- Fe-Co-Cu compound Fe2CoCu [P2/m, #10], +1.2% biaxial strain in the (001) plane: LDA (VWN) D(E) averaged from about 0.2 eV below to about 0.2 eV above E_F 0.965 states/eV per atom, average v_F 2.683 10⁵ m/s, spin polarisation in the vicinity of the Fermi level -55.26 %, largest atomic spin magnetic moment 2.512 Bohr magnetons
- VNb2CN2 [P-6m2]: PBE D(E) averaged from about 0.2 eV below to about 0.2 eV above E_F 0.420 states/eV per atom
- molybdenum tantalum telluride (MoTaTe4) [P-6m2, #187]: rev-vdW-DF2 D(E) averaged from about 0.2 eV below to about 0.2 eV above E_F 0.546 states/eV per atom
- cesium manganese iron sulfide (Cs2MnFeS4) [Imm2, #44], -2% biaxial strain in the (001) plane: optB88-vdW (remark: not the ground state; doubtful) D(E) averaged from about 0.2 eV below to about 0.2 eV above E_F 0.293 states/eV per atom, spin polarisation in the vicinity of the Fermi level 2.29 %
- LaTiO2S [P4/mmm, #123]: PW91 D(E) averaged from about 0.2 eV below to about 0.2 eV above E_F 0.392 states/eV per atom
- body-centered cubic W: LDA D(E) averaged from about 0.2 eV below to about 0.2 eV above E_F 0.455 states/eV per atom, average v_F 8.516 10⁵ m/s, Voigt–Reuss–Hill shear modulus 156.7 GPa, VRH-averaged elastic modulus E 408.3 GPa, elastic stiffness coefficient c11 578.9 GPa, elastic stiffness coefficient c12 228.6 GPa [lab value: shear modulus 160.6 GPa (293 K), Young's modulus 407 GPa (bcc, 293 K), C11 522.4 GPa (bcc, 298 K), C12 198 GPa (bcc)]
- silver lithium manganese sulfide (AgLiMnS2) [I-4m2, #119]: PBEsol (remark: not the ground state) D(E) averaged from about 0.2 eV below to about 0.2 eV above E_F 0.297 states/eV per atom, spin polarisation in the vicinity of the Fermi level 20.46 %, largest atomic spin magnetic moment 3.887 Bohr magnetons
- TiWGe2 [Pmm2]: PBE D(E) averaged from about 0.2 eV below to about 0.2 eV above E_F 0.430 states/eV per atom, average v_F 5.581 10⁵ m/s
- antiperovskite Mn3InC [Pm-3m]: WC D(E) averaged from about 0.2 eV below to about 0.2 eV above E_F 0.854 states/eV per atom, spin polarisation in the vicinity of the Fermi level -35.99 %, largest atomic spin magnetic moment 1.464 Bohr magnetons
- α-Rh2As: LDA D(E) averaged from about 0.2 eV below to about 0.2 eV above E_F 0.359 states/eV per atom, average v_F 7.810 10⁵ m/s
- lanthanum scandium nitride (La3ScN) [Pm-3m, #221]: r²SCAN D(E) averaged from about 0.2 eV below to about 0.2 eV above E_F 0.994 states/eV per atom
- ruthenium nickel germanide (RuNiGe2) [Pmc21, #26], +1.2% biaxial strain in the (001) plane: PBEsol D(E) averaged from about 0.2 eV below to about 0.2 eV above E_F 0.288 states/eV per atom, strain energy E_s 2.972 meV/atom, mean in-plane normal stress in the tension-positive convention 3.052 GPa
- Li2AsCl [P-6m2, #187], at 8 GPa: r²SCAN D(E) averaged from about 0.2 eV below to about 0.2 eV above E_F 0.083 states/eV per atom
- copper selenide (CuSe), 2D sheet: PBEsol D(E) averaged from about 0.2 eV below to about 0.2 eV above E_F 0.628 states/eV per atom
- ordered Hf0.25Ti0.75Si [Pm, #6], -1% biaxial strain in the (001) plane: r²SCAN D(E) averaged from about 0.2 eV below to about 0.2 eV above E_F 0.266 states/eV per atom, strain energy E_s 3.134 meV/atom, mean in-plane normal stress in the tension-positive convention -3.095 GPa
- Pt5PdGe2Si [Amm2, #38]: r2SCAN+rVV10 D(E) averaged from about 0.2 eV below to about 0.2 eV above E_F 0.198 states/eV per atom
- Nb3Sb [Pm-3n]: r2SCAN+rVV10 D(E) averaged from about 0.2 eV below to about 0.2 eV above E_F 0.519 states/eV per atom
- lead zirconium niobium oxide (Pb2ZrNbO6) [P4/mmm, #123], at 12 GPa: PBEsol D(E) averaged from about 0.2 eV below to about 0.2 eV above E_F 0.405 states/eV per atom
- TaSiC2 [P3m1, #156]: PBE D(E) averaged from about 0.2 eV below to about 0.2 eV above E_F 0.217 states/eV per atom, Voigt–Reuss–Hill shear modulus 89.06 GPa, VRH-averaged elastic modulus E 233.1 GPa, elastic stiffness coefficient c11 367.8 GPa, elastic stiffness coefficient c12 107.0 GPa, elastic stiffness coefficient c13 120.0 GPa
- stannite Cu2MnSnSe4 [I-42m, #121], +3.6% shear strain between [001] and [100]: r²SCAN D(E) averaged from about 0.2 eV below to about 0.2 eV above E_F 0.101 states/eV per atom, spin polarisation in the vicinity of the Fermi level 9.99 %, largest atomic spin magnetic moment 4.158 Bohr magnetons
- AlTaCo6 [P4/mmm]: PBE D(E) averaged from about 0.2 eV below to about 0.2 eV above E_F 1.237 states/eV per atom, spin polarisation in the vicinity of the Fermi level -79.29 %, largest atomic spin magnetic moment 1.466 Bohr magnetons
- cobalt selenide (CoSe), 2D sheet: LDA D(E) averaged from about 0.2 eV below to about 0.2 eV above E_F 1.100 states/eV per atom, spin polarisation in the vicinity of the Fermi level 29.33 %, largest atomic spin magnetic moment 0.293 Bohr magnetons
- In2NP [P4/mmm]: r²SCAN D(E) averaged from about 0.2 eV below to about 0.2 eV above E_F 0.344 states/eV per atom, average v_F 4.881 10⁵ m/s
- ordered Si1.5Ge0.5C [P3m1, #156]: LDA D(E) averaged from about 0.2 eV below to about 0.2 eV above E_F 0.225 states/eV per atom